{"formula": "N on O's site with added H near the interface of amorphous SiO2 on amorphous InGaZnO4 (model 2)", "case": "6.4 Å into the amorphous InGaZnO4 from interface 1", "xc": "DFT-r2SCAN", "remark": "one site in one model; its depth differs with its charge; not checked against measurements", "energy required to remove the H atom to a free neutral atom at fixed defect charge 0 [eV]": 4.29, "Eb(H) at EF = midgap of a-InGaZnO₄ (vs. free H atom, Eb > 0 means bound) [eV]": 4.01, "H binding energy with EF at the conduction band edge of a-InGaZnO₄ (free-atom reference, positive = bound) [eV]": 3.26}
{"formula": "C dangling bond (backed by three Si, a C adatom over a second-layer C) with added H near the interface of nitrided SiO2 on the polar faces of 4H-SiC", "case": "nitrided a-SiO₂ on 4H-SiC(0001), Si face, interface 1, 0.4 Å into the SiO₂", "xc": "HISS", "remark": "one site in one model; a lower structure may be missing; a nearby site is lower; a lower state of another sort isn't counted; the same calculation in HSE06 missed its lab check", "hydrogen binding energy referenced to the isolated atom (εF = E_VBM of 4H-SiC, positive if favorable) [eV]": 2.63}